First-principles data

* TaN (P-62m), +3% uniaxial strain along [1-100]: DFT-LDA (remark: doubtful: the average over energy may be far from the value at the Fermi level itself, and can even change the other way) mean density of states in a window of roughly ±0.2 eV centred on E_F 0.112 states/eV per atom